Calculated properties

compound	space group	theory	result
monoclinic CuAu5	C2/m, monoclinic	DFT-r2SCAN	mean Bader charge on copper atoms 0.40 e; mean Bader charge on gold atoms -0.08 e
cubic KAg3TiS4	P-43m, cubic	r2SCAN+rVV10	electron DOS mass m_de 0.70 m_e; effective density of states for electrons at T = 300 K 1.5e+19 per cm³; energy distance from the lowest conduction band to the next 0.24 eV; hole mass 0.82 m_e; effective hole mass for density of states calculations 2.0 m_e; VB effective density of states at 300 K 7.3e+19 per cm³
tetragonal GdRuIrGe2	I-4m2, tetragonal	DFT-r2SCAN	Gd spin moment magnitude (with SOC) 7.07 μB
tetragonal Y5Mg4Al	P4/mmm, tetragonal	DFT-r2SCAN	colour parameter L* 78; CIE a* 1; CIE b* -1; C* 1
C14 Laves phase NbFe2	P63/mmc, hexagonal	DFT-r2SCAN	niobium 4d density of states at the Fermi energy per eV per niobium atom 1.31; iron 3d density of states at the Fermi energy per eV per iron atom 0.55
tetragonal Zr12ZnAl3	P4/mmm, tetragonal	DFT-r2SCAN	B_0 101 GPa
monoclinic Mg2Ag8Sb	C2/m, monoclinic	DFT-r2SCAN	atomic volume 18.2 Å³ per atom
orthorhombic Pd3Ag	Cmmm, orthorhombic	DFT-r2SCAN	magnetisation μ_0M 0.094 T; Fermi-level spin polarization -18 %